crystal, symmetry, theory, minimum distance from Sn to its nearest neighbors [Å], largest Sn–ligand distance in the first coordination shell [Å]
SnSi5Ge5C, "Pm, no. 6", PBEsol, 2.220, 2.220